Simulation summary

Crystal & Symmetry & System & Theory & Minimum Mn–P interatomic distance in charge state +1 [Å] & Manganese displacement from the lattice site in the +1 charge state [Å] & Minimum Mn–P interatomic distance in charge state 0 [Å] & Manganese displacement from the lattice site in the 0 charge state [Å] & Minimum Mn–P interatomic distance in charge state -1 [Å] & Manganese displacement from the lattice site in the -1 charge state [Å] \\
\hline
InAl3P4 & P-43m & Mn on In's site, an ordered alloy & hybrid DFT (HSE06) & 2.40 & 0.02 & 2.42 & 0.00 & 2.45 & 0.00 \\